Simulation summary

TPSSh run on F4H2Sr in #70 finished: lowest photon energy hν with α ≥ 10 μm⁻¹ = 10.01 eV, 589 nm reflectivity = 2.518 %, RI at 589 nm = 1.377, imaginary refractive index (589 nm) = 0.000, RI at 193 nm = 1.433, imaginary refractive index (193 nm) = 0.000
r2SCAN+SOC run on AgCu2Sc4Zn in #166, neutral missing zinc atom (V_{Zn}), 32-atom cell finished: mean density of states in a window of roughly ±0.4 eV centred on E_F = 0.791 states/eV per atom
vdW-DF-cx run on Ta2PdS6 in C2/m, Zr substituting for Ta, 1 in 6 finished: mean density of states in a window of roughly ±0.4 eV centred on E_F = 0.226 states/eV per atom
PBEsol+DMFT run on ZrNbMn2 in P4/mmm, (110) surface, 4.3 Å film finished: maximum dynamically screened moment of a d shell in the paramagnetic state = 1.327 Bohr magnetons, largest instantaneous d-electron local moment = 2.377 Bohr magnetons, mass enhancement factor = 2.305
r²SCAN run on As3B2In2Sb in #8, (010) surface plane, 7.4 Å film finished: electron affinity χ = 4.28 eV
r2SCAN+D3(BJ) run on BeSe in P4/nmm, neutral H interstitial, 64-atom cell, Se-rich finished: ΔE_f = 2.34 eV
PET-OMat-S (machine-learned potential) run on SiC2N4 in Pn-3m, Ir substituting for Si, 1 in 8 finished: energy of substitution = 7.33 eV
r²SCAN run on AuRh2Ti3 in #123, manganese replacing titanium (Mn_{Ti}) (next to 8 Rh and 4 Ti), 1 in 12 finished: mean density of states in a window of roughly ±0.4 eV centred on E_F = 0.773 states/eV per atom, spin polarization near the Fermi level = 16.20 %, total magnetization of the cell = 12.38 Bohr magnetons, maximum spin magnetic moment on a single atom = 4.060 Bohr magnetons
LDA run on AlCuTe4Zn2 in #121, indium replacing aluminum (In_{Al}), 1 in 5 (remark: doubtful: it includes the strain energy of another functional's geometry) finished: energy of substitution = 0.44 eV
GGA-PBEsol run on Ba2Ge3NiPt4 in #115, neutral missing platinum atom (V_{Pt}) (site 2 of 3), 30-atom cell, from the pure elements finished: ΔE_f = 1.20 eV
r²SCAN run on RhSc4Zr in #12, (110) surface plane, 9.4 Å film finished: workfunction = 3.02 eV
r²SCAN run on Cd2Mg3Se6Zn in #156, chlorine replacing selenium (Cl_{Se}) (next to 1 Mg and 3 Zn), 1 in 24 (remark: doubtful: the moment doesn't fit the electron count, so bands are partly filled on this k-mesh) finished: total magnetization of the cell = 0.556 Bohr magnetons, maximum spin magnetic moment on a single atom = 0.043 Bohr magnetons